Calculated properties

amorphous multicomponent oxide with In, Ga and Zn cations in a mole ratio of 1:2:1, Ga atom (bonded to 4 O; 3.17 Å from the defect) at an O vacancy holding one H (charge -1; as H on metal; the missing O was bonded to 2 Ga and 1 Zn; nearest metals Ga at 1.4 Å, Ga at 2.1 Å, Zn at 2.6 Å, Ga at 2.9 Å and Ga at 3.1 Å)
functional: HSE06 on r2SCAN geometries
remark: such values missed their lab check; a learned potential made the glass; it may ionize in a larger cell; metals trap two of the electrons, and in HSE06 such forms are almost never as stable as charge +1
quadrupole interaction constant C_Q of the ⁷¹Ga nucleus: 22.9 MHz